Compound  Symmetry  Theory  Result
Pb4Sb6S13  C2/m  r²SCAN+rVV10  average Bader charge of Pb 1.10 e; average Bader charge of Sb 1.25 e; average Bader charge of S -0.91 e
Ru2SrGeP  I4mm  r²SCAN  average Bader charge of Sr 1.40 e; average Bader charge of Ru -0.35 e; average Bader charge of Ge -0.16 e; average Bader charge of P -0.55 e
NiCa2H4  C2/c  r²SCAN  average Bader charge of Ca 1.44 e; average Bader charge of Ni -0.44 e; average Bader charge of H -0.61 e
Cu2NdPrO2S2  P4mm  r²SCAN  average Bader charge of Pr 2.11 e; average Bader charge of Nd 2.11 e; average Bader charge of Cu 0.43 e; average Bader charge of O -1.38 e; average Bader charge of S -1.16 e
FeV2P3O12  P-1  r²SCAN+U  average Bader charge of Fe 1.58 e; average Bader charge of V 2.20 e; average Bader charge of P 3.90 e; average Bader charge of O -1.47 e
NbBa3As3O  Pnma  r²SCAN+rVV10  average Bader charge of Ba 1.40 e; average Bader charge of Nb 1.64 e; average Bader charge of As -1.52 e; average Bader charge of O -1.28 e
Tl2PF6Cl  R-3m  r²SCAN  average Bader charge of Tl 0.86 e; average Bader charge of P 4.00 e; average Bader charge of Cl -0.75 e; average Bader charge of F -0.83 e
Dion–Jacobson Nb3Sr2RbO10  -  r²SCAN  average Bader charge of Rb 0.90 e; average Bader charge of Sr 1.64 e; average Bader charge of Nb 2.84 e; average Bader charge of O -1.27 e
BaIn2As2O7  R32  r²SCAN  average Bader charge of Ba 1.71 e; average Bader charge of In 1.90 e; average Bader charge of As 1.73 e; average Bader charge of O -1.28 e
CoMn2B2  Cmmm  r²SCAN  average Bader charge of Mn 0.76 e; average Bader charge of Co -0.17 e; average Bader charge of B -0.67 e
MgAlO5P  P2_1/c  r²SCAN  average Bader charge of Mg 1.78 e; average Bader charge of Al 2.59 e; average Bader charge of P 3.92 e; average Bader charge of O -1.66 e
Ru2CoMn3As3  Amm2  r²SCAN  average Bader charge of Mn 0.91 e; average Bader charge of Co -0.02 e; average Bader charge of Ru -0.36 e; average Bader charge of As -0.66 e